With r²SCAN, we obtain for CoSbS [P213, #198] a net magnetization of 0.00 μB/atom.